DFT results

According to HSE06-D3(BJ)//r²SCAN+rVV10, the reaction O-WF5* + glycol → O-WF4(OCH2CH2OH)* + HF (co-reactant's ligand exchange; following O-H* + WF6 → O-WF5* + HF; the grafted W is bonded to one O of the surface) on α-cristobalite SiO2(101) with a single-silanol surface concentration of 4.9 × 10¹⁴ cm⁻² (1.63 nm² cell) (remark: not checked against measurements) has an E_ads before reaction (negative = bound) of -1.09 eV, a net energy change from isolated reactants to isolated products of -0.54 eV, an energy of the separated products relative to the separated reactants for the best site identified of -0.65 eV, a net energy change for adsorption plus surface reaction, starting from separated reactants and excluding product desorption of -1.05 eV and a ΔE for desorption of the volatile product of 0.51 eV.